Computed values

crystal & case & theory & remark & electric quadrupole interaction constant C_Q(⁶⁷Zn) [MHz] & electric-field-gradient (EFG) asymmetry η \\
\hline
a-InGaZnO4 & Zn atom (bonded to 4 O; to 5 O without the defect; 2.33 Å from the defect) at an O vacancy holding one H (charge +1; as H on metal; the missing O was bonded to 1 In and 2 Zn; nearest metals Zn at 2.0 Å, In at 2.1 Å, Zn at 2.3 Å, Ga at 2.8 Å and Ga at 3.0 Å) & DFT-r2SCAN & such values missed their lab check; a learned potential made the glass & -15.8 & 0.74 \\